| crystal | space group | case | method | remark | result |
|---|---|---|---|---|---|
| Nb (niobium) | Im3̄m | Nb-site Fe at the energy barrier top for 1/2[11̄1] shear on (110) | PBEsol on r2SCAN geometries | not checked against measurements; this method finds another magnetic state | segregation energy (on the site nearest the fault plane, negative if bound) 0.095 eV |
| substitutional S at the Si site 2.1 Å below the Sc-terminated ScSi(010) surface | - | axes c < a < b | r2SCAN+rVV10 on rescaled rev-vdW-DF2 geometries | the same calculation in rev-vdW-DF2 missed its lab check on pure metals; run without spin, though it may be magnetic; reference state: run without spin, though it may be magnetic | segregation energy (from the like site 5.4 Å deep, negative if this site is favored) -0.39 eV |
| Hf (hafnium) | P6₃/mmc | gold on a hafnium site at an I2-type (0001) stacking fault | RPBE on r2SCAN geometries | not checked against measurements | segregation energy (on the site nearest the fault plane, negative if bound) -0.289 eV |
| BP (boron phosphide) | F4̄3m | C replacing B at the coherent twin interface with (111) twin plane, a rotation twin, charge +1 | PBEsol on rescaled r2SCAN geometries (VASP) | not checked against measurements; uncertain by about 0.005 eV from the potential step across the fault | segregation energy (on the site nearest the fault plane, negative if bound, from the side of the polar fault on which the guest's energy is lower) 0.041 eV; segregation energy (on the lowest site near the fault, negative if bound, from the side of the polar fault on which the guest's energy is lower) 0.014 eV |
| Ir in place of one Co atom 0.1 Å below the Co/Si-terminated CoSi(100) surface | - | - | r2SCAN+rVV10 on rescaled rev-vdW-DF2 geometries | the same calculation in rev-vdW-DF2 missed its lab check on pure metals; the slab may have a lower magnetic state | segregation energy (from the like site 4.3 Å deep, negative if this site is favored) -0.74 eV |
| substitutional I at the Si site 2.6 Å below the Si/Ti-terminated Ti₅Si₃(0001) surface | - | - | rev-vdW-DF2 | this method missed its lab check on pure metals; reference state: run without spin, though it may be magnetic | segregation energy (from the like site 5.1 Å deep, negative if this site is favored) -0.07 eV |
| AlN (aluminum nitride) | F4̄3m | Si_N at the (111) intrinsic stacking fault, charge -1 | r2SCAN (VASP) | not checked against measurements; uncertain by about 0.02 eV from the potential step across the fault | segregation energy (on the site nearest the fault plane, negative if bound, from the side of the polar fault on which the guest's energy is lower) 0.530 eV; segregation energy (on the lowest site near the fault, negative if bound, from the side of the polar fault on which the guest's energy is lower) 0.086 eV |
| ZrN (zirconium nitride) | Fm3̄m | F substituting for N at the cation-centred (111) coherent twin boundary | DFT (r2SCAN) | not checked against measurements; the reference site may not be converged | segregation energy (on the site nearest the fault plane, negative if bound) 0.048 eV; segregation energy (on the lowest site near the fault, negative if bound) 0.018 eV; change in the fault energy per 1% of sites (estimated for a dilute random solution) 5.4 mJ/m² |
| Ge (germanium) | Fd3̄m | O replacing Ge at the coherent twin interface with (111) twin plane, charge 0 | HSE06 on r2SCAN geometries | not checked against measurements | segregation energy (on the site nearest the fault plane, negative if bound) -0.029 eV; segregation energy (on the lowest site near the fault, negative if bound) -0.077 eV |